Ca6S5Se (space group C2/m, No. 12) was studied in DFT (PBEsol), where its B_0 equals 60 GPa. Within DFT (PBEsol), NaTaN2 (space group I-42d, No. 122) is found to have a B_0 of 69 GPa. Within SevenNet-0 (machine-learned potential), BaYbB2O6 (space group R-3, No. 148) is found to have a B_0 of 53 GPa. Within DFT (PBEsol), K3Y2LuTe6 (space group C2/m, No. 12) is found to have a B_0 of 30 GPa. AgY2AsTe2 (space group I-4m2, No. 119) was studied in DFT (PBEsol), where its B_0 equals 45 GPa. Within DFT (PBEsol), Mg5Y3 (space group I4/mmm, No. 139) is found to have a B_0 of 43 GPa. Mg2NiCu (space group Fm-3m, No. 225) was studied in hybrid DFT (HSE06), where its B_0 equals 80 GPa. RhPS (space group P213) was studied in DFT (PBEsol), where its B_0 equals 185 GPa. Within DFT (PBEsol), CuAgB2S4 (space group I-4, No. 82) is found to have a B_0 of 115 GPa. Ti2PtS4Se2 (space group P3m1) was studied in rVV10, where its B_0 equals 42 GPa. LaScNi2 (space group Amm2, No. 38) was studied in DFT (PBEsol), where its B_0 equals 78 GPa. Within MACE-MPA-0 (machine-learned potential), ScInZr2C4 (space group Cmmm) is found to have a B_0 of 156 GPa. ordered Mg0.75Hg0.25O (space group Pmmm, No. 47) was studied in DFT (PBEsol), where its B_0 equals 150 GPa. ordered In0.8Al0.2As (space group Imm2, No. 44) was studied in DFT (PBEsol), where its B_0 equals 58 GPa. Al2SSe2 (space group Cc, No. 9) was studied in DFT (PBEsol), where its B_0 equals 31 GPa. Mg2Zn2CdS5 (space group Cm, No. 8) was studied in DFT (PBEsol), where its B_0 equals 65 GPa. Within DFT (PBEsol), AlZrIn6 (space group P4/mmm, No. 123) is found to have a B_0 of 67 GPa. Within DFT (PBEsol), Nb2Pd3 (space group Immm, No. 71) is found to have a B_0 of 217 GPa. Within DFT (PBEsol), Ca2Nb2O7 (space group Cmc21) is found to have a B_0 of 110 GPa. Within hybrid DFT (HSE06), NbAu2 (space group I4/mmm, No. 139) is found to have a B_0 of 172 GPa. Within PET-OMAD-S (machine-learned potential), Cd2HgZnTe4 (space group P-4m2, No. 115) is found to have a B_0 of 42 GPa. Within DFT (PBEsol), TaPt8 (space group I4/mmm, No. 139) is found to have a B_0 of 287 GPa. Within DFT (PBEsol), K4Cu4SeS3 (space group Imm2, No. 44) is found to have a B_0 of 46 GPa. In3Al2N2P3 (space group R3m, No. 160) was studied in DFT (PBEsol), where its B_0 equals 92 GPa.